Computed values

B2 RuTi (Pm3̄m) (uniaxially strained by -1.5% along [111]) was studied in SevenNet-l3i5 (machine-learned potential), where its strain energy equals 1.703 meV/atom and its longitudinal stress in uniaxial tension (+) or compression (−) equals -2.488 GPa.
Within DFT-LDA, ZnHgMgSe₃ (P3m1) ((112̄0) in-plane biaxial strain of -3%, no out-of-plane cell relaxation) is found to have a strain energy of 19.11 meV/atom and a mean in-plane stress (negative in compression) of -4.253 GPa.
chalcopyrite TlAgSe₂ (I4̄2d) (-0.75% (100) biaxial strain) was studied in r²SCAN, where its strain energy equals 0.341 meV/atom and its mean in-plane stress (negative in compression) equals -0.253 GPa.
Al₃P₂Sb (I4̄m2) (+2% (001) biaxial strain) was studied in PET-OMat-S (machine-learned potential), where its strain energy equals 5.530 meV/atom and its mean in-plane stress (negative in compression) equals 1.842 GPa.
Within r²SCAN, CuAl (P6/mmm) (uniaxially strained by +2.4% along [11̄00]) (remark: doubtful) is found to have a strain energy of 3.296 meV/atom.
Within r2SCAN+rVV10, zircon-type LuVO4 (I41/amd) (+2.4% biaxial strain in the (001) plane, other dimensions held) is found to have a strain energy of 14.30 meV/atom and a mean in-plane stress (negative in compression) of 7.020 GPa.
Hf₂CN₄ (P3̄m1) (uniaxially strained by +2% along [0001]) was studied in PET-OMat-S (machine-learned potential), where its strain energy equals 4.177 meV/atom and its longitudinal stress in uniaxial tension (+) or compression (−) equals 5.317 GPa.
SnSiO₄ (I4̄) (uniaxially strained by -1.2% along [100]) was studied in GGA-PBEsol, where its strain energy equals 0.370 meV/atom and its longitudinal stress in uniaxial tension (+) or compression (−) equals -0.404 GPa.
CdPb₆Se₇ (I4/mmm) (-1% (110) biaxial strain) was studied in r²SCAN, where its strain energy equals 2.411 meV/atom and its mean in-plane stress (negative in compression) equals -1.393 GPa.
CdZn2STe2 (I-4m2) (-1.5% uniaxial strain along [001]) was studied in Stillinger-Weber (force field), where its strain energy equals 0.899 meV/atom and its longitudinal stress in uniaxial tension (+) or compression (−) equals -0.704 GPa.
Within WC, Sr2CAs2ClBr (Cm) (-1.5% uniaxial strain along [010], other dimensions held) is found to have a strain energy of 0.915 meV/atom and a longitudinal stress in uniaxial tension (+) or compression (−) of -0.563 GPa.
Within SCAN+rVV10, Ag₂KCsO₄ (C2) ((001) in-plane biaxial strain of -3%, no out-of-plane cell relaxation) is found to have a strain energy of 8.516 meV/atom and a mean in-plane stress (negative in compression) of -2.040 GPa.
Bi₄SOSe₂Cl₄ (Cm) (uniaxially strained by +1.5% along [001]) was studied in r2SCAN+D3(BJ), where its strain energy equals 0.369 meV/atom and its longitudinal stress in uniaxial tension (+) or compression (−) equals 0.303 GPa.
CoYLa (Immm) (under uniaxial strain of +1.6% in the [100] direction, other dimensions fixed) was studied in PET-OMat-S (machine-learned potential), where its strain energy equals 1.689 meV/atom and its longitudinal stress in uniaxial tension (+) or compression (−) equals 1.254 GPa.
Within r2SCAN-L, Zn₃CdSe₃Te (Pmm2) (uniaxially strained by +1.2% along [010]) is found to have a strain energy of 0.729 meV/atom and a longitudinal stress in uniaxial tension (+) or compression (−) of 0.711 GPa.
hexagonal GaInO₃ (P6₃/mmc) (uniaxially strained by -0.75% along [112̄0]) was studied in r²SCAN, where its strain energy equals 0.395 meV/atom and its longitudinal stress in uniaxial tension (+) or compression (−) equals -1.472 GPa.
AlGa₃N₄ (P3m1) (+1.2% (0001) biaxial strain) was studied in r²SCAN, where its strain energy equals 4.373 meV/atom and its mean in-plane stress (negative in compression) equals 5.325 GPa.
ZnTiN₂ (zinc titanium nitride) (I4̄2d) (+3% (001) biaxial strain) was studied in r²SCAN, where its strain energy equals 10.83 meV/atom and its mean in-plane stress (negative in compression) equals 4.758 GPa.
Within r²SCAN, Al₂BaSe₂Te₂ (Cccm) (uniaxially strained by -1% along [100]) is found to have a strain energy of 0.664 meV/atom and a longitudinal stress in uniaxial tension (+) or compression (−) of -0.640 GPa.
Within PET-OMAD-S (machine-learned potential), T′-lanthanum copper oxide (+2% (001) biaxial strain) is found to have a strain energy of 10.47 meV/atom and a mean in-plane stress (negative in compression) of 5.696 GPa.
GaIn₃N₂As₂ (Cm) (+0.5% (010) biaxial strain) was studied in GGA-PBEsol, where its strain energy equals 0.532 meV/atom and its mean in-plane stress (negative in compression) equals 0.862 GPa.
SiO₂ (silicon(IV) oxide) (P6₃22) (+1.12% shear deformation between [112̄0] and [11̄00]) was studied in non-SCC DFTB (tight binding), where its strain energy equals 0.225 meV/atom and its shearing stress equals 0.469 GPa.
Al₄GaInP₂As₄ (Cm) (+1% (100) biaxial strain) was studied in r²SCAN, where its strain energy equals 2.401 meV/atom and its mean in-plane stress (negative in compression) equals 1.658 GPa.
rock-salt ZrN (Fm-3m) (+6.75% shear strain between [001] and [110]) was studied in rSCAN (remark: doubtful), where its strain energy equals 20.05 meV/atom.
ZrMo2O8 (C2/c) (-1% uniaxial strain along [100]) was studied in PET-MAD-S 1.6 (machine-learned potential), where its strain energy equals 0.382 meV/atom and its longitudinal stress in uniaxial tension (+) or compression (−) equals -0.858 GPa.
TiS3 (Cmcm) (+1.5% biaxial strain in the (010) plane) was studied in DFT-LDA, where its strain energy equals 4.196 meV/atom and its mean in-plane stress (negative in compression) equals 2.504 GPa.
MgCdSTe (Pmm2) ((100) in-plane biaxial strain of -2.25%, no out-of-plane cell relaxation) was studied in PET-OMAD-S+D3(BJ) (machine-learned potential), where its strain energy equals 10.17 meV/atom and its mean in-plane stress (negative in compression) equals -2.775 GPa.
SrCaSb4 (P-1) (+1% biaxial strain in the (001) plane) was studied in GGA-PBEsol, where its strain energy equals 1.449 meV/atom and its mean in-plane stress (negative in compression) equals 0.828 GPa.
rutile tin(IV) oxide (P4₂/mnm) (uniaxially strained by +3.6% along [001]) was studied in DFT-LDA, where its strain energy equals 13.79 meV/atom and its longitudinal stress in uniaxial tension (+) or compression (−) equals 10.29 GPa.
Within r²SCAN, AlGa₃PAs₃ (P3m1) (-2% (0001) biaxial strain) is found to have a strain energy of 10.61 meV/atom and a mean in-plane stress (negative in compression) of -3.970 GPa.
Within r²SCAN, SrAl₄O₇ (strontium dialuminate) (C2/c) (+1% (001) biaxial strain) is found to have a strain energy of 1.752 meV/atom and a mean in-plane stress (negative in compression) of 2.102 GPa.
Within rVV10, GaTlSSe (C2/m) (uniaxially strained by +1.5% along [100]) is found to have a strain energy of 0.652 meV/atom and a longitudinal stress in uniaxial tension (+) or compression (−) of 0.547 GPa.